DFT results

Bi/H/Si(100)-(2×1) (single Bi adatom, one H per dimer atom) was studied in r²SCAN+rVV10, where its d_min(adatom–Si) at the lowest-energy adsorption site equals 2.66 angstrom, its height above the topmost atom of the clean surface at the most stable adsorption site equals 0.58 angstrom, its Bader charge at the lowest-energy site equals 0.04 e and its adatom local spin magnetic moment, magnitude, by Hirshfeld analysis at the energetically most favourable site equals 0.78 μ_B.